DFT results

Ti2CN [C2/m, #12], -1.5% axial strain in the [100] direction / CHGNet 0.3.0 (machine-learned potential) / strain energy: 1.494 meV per atom / applied uniaxial stress (σ > 0 for tension): -3.163 GPa
Ti2BiSb3 [Fmm2, #42] / HSEsol / calculated E_gap: 0.00 eV